Simulation summary

SiO2(101) surface (α-cristobalite) bearing 4.9 OH/nm² as single silanols, reaction O-AlCl2* + H → O-AlCl* + HCl (ligand's removal by a hydrogen atom; following O-H* + AlCl3 → O-AlCl2* + HCl; the grafted Al is bonded to one O and one OH of the surface), 1.63 nm² cell by r²SCAN+rVV10 -> change in activation energy on including ZPE, with the adsorbed state as the initial state 0.06 eV, zero-point energy correction to the transition-state energy relative to the separated reactants 0.09 eV, change in the pre-reaction adsorption energy on including ZPE 0.03 eV, change in zero-point energy from the separated reactants to the separated products 0.12 eV
otherwise clean Si(001)-2×1, reaction SiHCl* → SiCl* + H* (decomposition of an adsorbed fragment; the group's H moves to a surface Si atom that is bonded to its site) bridging neighbouring atoms of two dimers in one row (Si and Si), 2.36 nm² cell by r²SCAN+rVV10 -> ΔE_ZPE of activation -0.09 eV